At the r²SCAN+rVV10 level, the (331) face of In₂NiLi [Fm3̄m] (spin-restricted) shows a work function of 3.8 eV.

At the r²SCAN+rVV10 level, gallium(I) bromide [Cmcm] shows a density of 4.70 g/cm³, an energy above competing phases of 109 meV/atom and a cohesive energy of 2.78 eV/atom.

According to r2SCAN, the (001) surface of Ni26Bi15S16 [P1] (remark: on the NiS2 side of (001), with the saddle 0.43 eV below the gas) has a barrier to splitting gaseous H2 in r2SCAN of 0 eV.

According to r2SCAN, Al₃Ga₃Na₆Te₄O₂₄ [I4̄3d] has a density of 4.74 g/cm³, an energy above competing phases of 0 meV/atom and a cohesive energy of 4.55 eV/atom.

According to r2SCAN, ReLuC₂ [P6₃/mmc] has a volume of 11 Å³/atom.

According to r²SCAN+rVV10, CaAs₂ [P2₁/m] has a volume of 23 Å³/atom.

At the HSE06 level, Pr3RhTe4 [Cc] (remark: 4f levels left out) shows a calculated band gap of 1.0 eV.

At the r2SCAN level, Zr₂Hf₆N [Fm3̄m] shows a density of 11.51 g/cm³, an energy above competing phases of 97 meV/atom, a cohesive energy of 6.42 eV/atom and a states at Fermi level of 0.95 per eV per atom.

At the r2SCAN level, the (101̄0) face of AlBe₃CuO₅ [P6₃mc] shows a surface energy of 1.4 J/m2.

At the r²SCAN+rVV10 level, Ga₆InNi₈Hf [Pm3̄m] shows a bulk modulus of 171 GPa.

At the r2SCAN level, W₄Sc₂SrSb [Cmcm] shows a bulk modulus of 93 GPa.

At the HSE06 level, AsTe₃ [R3̄m] shows a calculated least direct gap of 0.37 eV and a calculated band gap with spin-orbit coupling of 0.00 eV.

According to r²SCAN+D4, HfPo₂ [P3̄m1] has a volume of 34 Å³/atom.

According to a search for hops corrected in HSE06 (with a learned potential, which alone relaxed some or all structures), Mn2In2O7 [Fd-3m] (ion: H, by: interstitial, directions: 3) has a migration barrier for interstitial H in all three directions, by HSE06 of 0.53 eV.

According to r²SCAN+rVV10, the (401̄) face of SbAs₃ [Cm] (remark: may be polar) has a surface energy of 0.5 J/m2.

At the r2SCAN level, Sn₄Ga₅Ti₁₅ [Ima2] shows a volume of 17 Å³/atom.